Simulation summary

Ti3SiC2 in P63/mmc, interstitial Cr
functional: RPBE on r2SCAN geometries
remark: not checked against measurements
E_sol(Cr) vs. bulk Cr: 1.88 eV

RuTi in Pm-3m, substitutional rhodium impurity at the titanium site, Δμi ≤ 0 and vacancy E_f ≥ 0 as the only bounds on the rich limits, no limits from other compounds
functional: RPBE on r2SCAN geometries
remark: not checked against measurements
Rh impurity formation energy in the Ru-rich limit, referenced to bulk Rh: 0.91 eV
Rh impurity formation energy in the Ti-rich limit, referenced to bulk Rh: 2.39 eV

an extra Nb atom in amorphous Si3N4, charge +4, Fermi level at mid-gap, mean over cells' lowest sites
functional: PBEsol on r2SCAN geometries
remark: not checked against measurements; a learned potential made the glass; the guest binds to a flaw of the glass in some cells; this method may prefer other sites
solution energy with bulk niobium as the reference state: 4.65 eV
solution energy with a gas-phase Nb atom as reference: -3.06 eV